Simulation summary

At the PBE level, strontium titanium trioxide (space group R3m, rhombohedral) shows a relative total energy (Pm-3m phase taken as zero) of -1.44 meV/atom.